Crystal	Symmetry	Theory	Result
C11H12BrClN2O2	P-1	r²SCAN+rVV10	shortest C–Br bond length 1.90 Å; shortest H–Cl bond length 2.16 Å
copper ruthenium fluoride (Cu3RuF8)	P21	r²SCAN+U	shortest Cu–F bond length 1.90 Å; shortest Ru–F bond length 1.96 Å